formula & case & functional & remark & result \\
\hline
amorphous In-Zn oxide (In:Zn = 1:5) & O atom (bonded to 4 Zn; 3.93 Å from the defect) at interstitial H (charge -1; as a hydroxyl; nearest metals Zn at 2.3 Å, Zn at 2.3 Å, Zn at 2.6 Å, Zn at 2.7 Å and Zn at 2.9 Å) & LAK on r²SCAN geometries & such values missed their lab check; a learned potential made the glass; it may ionize in a larger cell; metals trap two of the electrons, and in HSE06 such forms are almost never as stable as charge +1 & ¹⁷O quadrupolar coupling constant C_Q -1.68 MHz \\
amorphous InGaZnO_x (In/Ga/Zn molar ratio 1/4/1) & O atom (bonded to 1 In, 1 Ga and 1 Zn; to 1 In, 1 Ga and 2 Zn without the defect; 3.25 Å from the defect) at interstitial H (charge -1; as a hydroxyl; nearest metals Ga at 2.4 Å, Zn at 2.6 Å, In at 2.8 Å, In at 2.9 Å and Ga at 3.2 Å) & HSE06 on r²SCAN geometries & such values missed their lab check; a learned potential made the glass; metals trap two of the electrons, and in HSE06 such forms are almost never as stable as charge +1 & ¹⁷O quadrupolar coupling constant C_Q 5.08 MHz \\
low-density non-crystalline InGaZnO4 (mass density 5.24 g/cm³) & O atom (bonded to 1 In, 1 Ga and 1 Zn at 1.87 to 2.04 Å), defect-free, quenched sample 3 & LAK on r²SCAN geometries & such values missed their lab check; a learned potential made the glass & ¹⁷O quadrupolar coupling constant C_Q 4.83 MHz \\
amorphous InGaZnO_x (In/Ga/Zn molar ratio 1/3/2) & O atom (neighbours Ga at 1.81 Å (which has 3 O), Ga at 1.90 Å (4 O), Zn at 2.09 Å (4 O); 2.7 Å from the defect) at an O vacancy (charge +2; the missing O was bonded to 2 Ga and 1 Zn; nearest metals Ga at 2.3 Å, Zn at 2.7 Å, Ga at 3.2 Å, Ga at 3.4 Å and Zn at 3.5 Å) & LAK on r²SCAN geometries & such values missed their lab check; a learned potential made the glass & ¹⁷O quadrupolar coupling constant C_Q 4.15 MHz; electric-field-gradient (EFG) asymmetry η 0.64 \\
amorphous In2O3 & O atom (bonded to 4 In; 3.40 Å from the defect) at interstitial H (charge +1; as a hydroxyl; nearest metals In at 2.7 Å, In at 2.7 Å, In at 2.7 Å, In at 2.8 Å and In at 2.9 Å) & DFT-r2SCAN & such values missed their lab check; a learned potential made the glass & ¹⁷O quadrupolar coupling constant C_Q 2.01 MHz; electric-field-gradient (EFG) asymmetry η 0.45 \\
amorphous InGaZnO_x (In/Ga/Zn molar ratio 2/1/1) & O atom (bonded to 2 In and 1 Zn at 1.93 to 2.07 Å), defect-free, quenched sample 7 & LAK on r²SCAN geometries & such values missed their lab check; a learned potential made the glass & ¹⁷O quadrupolar coupling constant C_Q 3.94 MHz \\
indium zinc oxide (amorphous, 5 In per 1 Zn) & O atom (neighbours Zn at 2.07 Å (which has 5 O), In at 2.10 Å (4 O), In at 2.21 Å (5 O), In at 2.22 Å (5 O); 3.75 Å from the defect) at interstitial H (charge -1; as H on metal; nearest metals In at 1.9 Å, In at 1.9 Å, Zn at 2.8 Å, Zn at 2.9 Å and In at 3.1 Å) & HSE06 on r²SCAN geometries & such values missed their lab check; a learned potential made the glass; usually not the lowest form at this charge; includes a lasting rearrangement of the glass & ¹⁷O quadrupolar coupling constant C_Q 2.11 MHz; electric-field-gradient (EFG) asymmetry η 0.22 \\
indium zinc oxide (amorphous, 1 In per 2 Zn) & O atom (bonded to 1 In and 3 Zn; 3.59 Å from the defect) at interstitial H (charge -1; as H on metal; nearest metals Zn at 1.5 Å, In at 2.2 Å, Zn at 2.5 Å, In at 2.6 Å and Zn at 2.8 Å) & LAK on r²SCAN geometries & such values missed their lab check; a learned potential made the glass; usually not the lowest form at this charge; includes a lasting rearrangement of the glass & ¹⁷O quadrupolar coupling constant C_Q -2.77 MHz \\
amorphous In-Ga-Zn oxide (In:Ga:Zn = 4:1:1) & O atom (bonded to 3 In; 2.92 Å from the defect) at interstitial H (charge -1; as H on metal; nearest metals Zn at 1.7 Å, In at 2.1 Å, Ga at 2.2 Å, In at 3.2 Å and In at 3.7 Å) & HSE06 on r²SCAN geometries & such values missed their lab check; a learned potential made the glass; usually not the lowest form at this charge; includes a lasting rearrangement of the glass & ¹⁷O quadrupolar coupling constant C_Q 3.52 MHz \\
amorphous InGaZnO_x (In/Ga/Zn molar ratio 3/1/2) & O atom (bonded to 3 In and 1 Ga; 3.84 Å from the defect) at interstitial H (charge -1; as H on metal; nearest metals Ga at 1.7 Å, In at 1.9 Å, Zn at 2.2 Å, Ga at 3.0 Å and In at 3.4 Å) & DFT-r2SCAN & such values missed their lab check; a learned potential made the glass; the structure isn't a minimum in HSE06; usually not the lowest form at this charge & ¹⁷O quadrupolar coupling constant C_Q -2.32 MHz; electric-field-gradient (EFG) asymmetry η 0.70 \\
indium gallium oxide (amorphous, 3 In per 1 Ga) & O atom (bonded to 2 In and 1 Ga; 3.85 Å from the defect) at interstitial H (charge +1; as a hydroxyl; nearest metals In at 2.5 Å, In at 2.6 Å, In at 2.8 Å, In at 2.9 Å and In at 2.9 Å) & LAK on r²SCAN geometries & such values missed their lab check; a learned potential made the glass & ¹⁷O quadrupolar coupling constant C_Q 5.17 MHz \\
amorphous InGaZnO_x (In/Ga/Zn molar ratio 2/2/1) & O atom (bonded to 1 In and 2 Ga; 2.83 Å from the defect) at interstitial H (charge -1; as a hydroxyl; nearest metals Zn at 2.2 Å, In at 2.5 Å, In at 2.6 Å, Ga at 2.7 Å and Zn at 2.7 Å) & HSE06 on r²SCAN geometries & such values missed their lab check; a learned potential made the glass; metals trap two of the electrons, and in HSE06 such forms are almost never as stable as charge +1; includes a lasting rearrangement of the glass & ¹⁷O quadrupolar coupling constant C_Q 6.51 MHz \\
amorphous In-Ga-Zn oxide (In:Ga:Zn = 2:1:2) & O atom (bonded to 1 In and 3 Zn at 1.95 to 2.12 Å), defect-free, quenched sample 4 & LAK on r²SCAN geometries & such values missed their lab check; a learned potential made the glass & ¹⁷O quadrupolar coupling constant C_Q 4.39 MHz \\
amorphous InGaZnO_x (In/Ga/Zn molar ratio 4/2/3) & O atom (bonded to 1 In, 1 Ga and 1 Zn at 1.82 to 2.23 Å), defect-free, quenched sample 2 & r²SCAN with semicore states & such values missed their lab check; a learned potential made the glass; the sign means little, as η is near 1 & ¹⁷O quadrupolar coupling constant C_Q -4.77 MHz \\
amorphous InGaZnO_x (In/Ga/Zn molar ratio 1/3/6) & O atom (bonded to 1 Ga and 3 Zn at 1.87 to 2.03 Å), defect-free, quenched sample 2 & DFT-r2SCAN & such values missed their lab check; a learned potential made the glass; the sign means little, as η is near 1 & ¹⁷O quadrupolar coupling constant C_Q -1.41 MHz; electric-field-gradient (EFG) asymmetry η 0.95 \\
amorphous InGaZnO_x (In/Ga/Zn molar ratio 10/1/1) & O atom (bonded to 4 In; 3.22 Å from the defect) at an O vacancy holding one H (charge +1; as H on metal; the missing O was bonded to 3 In; nearest metals In at 1.9 Å, In at 2.2 Å, In at 2.8 Å, In at 3.3 Å and In at 3.6 Å) & HSE06 on r²SCAN geometries & such values missed their lab check; a learned potential made the glass & ¹⁷O quadrupolar coupling constant C_Q -2.92 MHz \\
amorphous Ga-Zn oxide (Ga:Zn = 2:1) & O atom (bonded to 2 Ga and 1 Zn; 2.91 Å from the defect) (the lower in coupling of 2 such) at an O vacancy (charge 0; the missing O was bonded to 3 Ga; nearest metals Ga at 1.6 Å, Ga at 1.7 Å, Ga at 2.4 Å, Ga at 2.8 Å and Zn at 3.1 Å) & DFT-r2SCAN & such values missed their lab check; a learned potential made the glass; includes a lasting rearrangement of the glass & ¹⁷O quadrupolar coupling constant C_Q 4.92 MHz; electric-field-gradient (EFG) asymmetry η 0.84 \\
indium zinc oxide (amorphous, 1 In per 3 Zn) & O atom (bonded to 4 Zn; 3.13 Å from the defect) at interstitial H (charge -1; as H on metal; nearest metals Zn at 1.7 Å, Zn at 1.7 Å, Zn at 2.6 Å, In at 3.0 Å and Zn at 3.1 Å) & HSE06 on r²SCAN geometries & such values missed their lab check; a learned potential made the glass; usually not the lowest form at this charge; includes a lasting rearrangement of the glass; the sign means little, as η is near 1 & ¹⁷O quadrupolar coupling constant C_Q 2.70 MHz \\
amorphous Ga2O3 & O atom (bonded to 3 Ga at 1.84 to 2.25 Å), defect-free, quenched sample 4 & DFT-r2SCAN & such values missed their lab check; a learned potential made the glass & ¹⁷O quadrupolar coupling constant C_Q 6.05 MHz; electric-field-gradient (EFG) asymmetry η 0.47 \\
amorphous Ga-Zn oxide (Ga:Zn = 1:1) & O atom (neighbours Ga at 1.84 Å (which has 4 O), Zn at 1.92 Å (4 O), Zn at 2.10 Å (4 O), Zn at 2.21 Å (4 O); 2.52 Å from the defect) at interstitial H (charge -1; as H on metal; nearest metals Zn at 1.7 Å, Zn at 1.8 Å, Ga at 2.5 Å, Zn at 3.1 Å and Ga at 3.3 Å) & DFT-r2SCAN & such values missed their lab check; a learned potential made the glass; usually not the lowest form at this charge & ¹⁷O quadrupolar coupling constant C_Q -4.23 MHz; electric-field-gradient (EFG) asymmetry η 0.26 \\
amorphous InGaZnO_x (In/Ga/Zn molar ratio 1/2/1) & O atom (bonded to 1 In and 2 Ga; 3.62 Å from the defect) at an O vacancy holding one H (charge -1; as H on metal; the missing O was bonded to 1 Ga and 3 Zn; nearest metals Zn at 1.7 Å, Zn at 1.8 Å, Zn at 2.3 Å, Ga at 2.8 Å and In at 3.5 Å) & HSE06 on r²SCAN geometries & such values missed their lab check; a learned potential made the glass; metals trap two of the electrons, and in HSE06 such forms are almost never as stable as charge +1 & ¹⁷O quadrupolar coupling constant C_Q 5.52 MHz \\
indium zinc oxide (amorphous, 1 In per 1 Zn) & O atom (bonded to 3 In and 1 Zn; 2.86 Å from the defect) at an O vacancy (charge +2; the missing O was bonded to 2 In and 1 Zn; nearest metals In at 2.1 Å, Zn at 2.2 Å, In at 2.3 Å, Zn at 2.9 Å and In at 2.9 Å) & LAK on r²SCAN geometries & such values missed their lab check; a learned potential made the glass & ¹⁷O quadrupolar coupling constant C_Q 2.45 MHz \\
amorphous InGaZnO_x (In/Ga/Zn molar ratio 5/1/3) & O atom (bonded to 4 In; 2.71 Å from the defect) at an O vacancy (charge 0; the missing O was bonded to 4 In; nearest metals In at 1.8 Å, In at 2.2 Å, In at 2.3 Å, In at 2.5 Å and In at 3.7 Å) & LAK on r²SCAN geometries & such values missed their lab check; a learned potential made the glass & ¹⁷O quadrupolar coupling constant C_Q 2.70 MHz \\
amorphous Ga-Zn oxide (Ga:Zn = 1:2) & O atom (bonded to 4 Zn; 3.12 Å from the defect) at interstitial H (charge -1; as H on metal; nearest metals Zn at 1.7 Å, Zn at 1.7 Å, Zn at 2.6 Å, Ga at 2.6 Å and Zn at 3.4 Å) & DFT-r2SCAN & such values missed their lab check; a learned potential made the glass; usually not the lowest form at this charge & ¹⁷O quadrupolar coupling constant C_Q -1.88 MHz; electric-field-gradient (EFG) asymmetry η 0.13 \\